Simulation summary

## tetragonal potassium azide
GW (G0W0 from r2SCAN) results
calculated energy gap: 7.42 eV

## TaRuRhGe [I-4m2], (1 0 0) facet, film thickness 8.0 Å
HSE12s+SOC results
remark: doubtful: it includes the strain energy of another functional's geometry
E<sub>surf</sub>: 2.75 J/m^2

## CoSe<sub>2</sub> (cobalt diselenide), (001) film, about 10 Å thick, with sulfur in place of the outermost selenium
MS-B86bl results
net spin moment: 0.09 μ_B/atom

## FeIr<sub>5</sub> [Cm], (0 1 0) facet, film thickness 4.1 Å
HSE12s results
remark: doubtful
work function: 4.69 eV

## Sr4HgPb2 [R-3m], In substituting for Pb, 1 in 8
r2SCAN0 results
remark: doubtful
calculated largest energy gap near the Fermi level: 0.873 eV
calculated E<sub>LUMO</sub> − E<sub>HOMO</sub>: 0.873 eV
total spin moment m<sub>s</sub> of the cell: 1 μB

## FeCl<sub>3</sub> (ferric chloride) [P1]
r2SCAN+D3(BJ) results
maximum local spin moment: 3.795 μB
measured: FeCl3 (R-3): ordered moment = 4.3 μB (for Fe, 4.2 K)

## YbAu<sub>3</sub> [Pmmn], (0 0 1) facet, film thickness 5.2 Å
HSE06 results
remark: doubtful: the cells may differ in a second way, such as a distortion that only some of them made, so their differences needn't come from the stated change
work function: 4.42 eV

## Mn<sub>3</sub>Fe<sub>6</sub>Co<sub>2</sub>Ni<sub>4</sub> [P-1]
PBEsol results
remark: doubtful
average volume per atom: 10.3 Å³ per atom